formula	method	remark	ΔE_rxn (species adsorbed separately) [eV]
surface reaction RuO(ads) → Ru(ads) + O(ads) on Ru(10-11)	r2SCAN+rVV10//rev-vdW-DF2	this method puts whole depositions too far uphill	-0.23
formation of cyclo[C(CH2CH3)CH2CH2CHCH]* and H* from cyclo[C(CH2CH3)CH2CH2CH2CH]* on the Mo(110) facet	optB88-vdW//rev-vdW-DF2	not checked against measurements	-0.44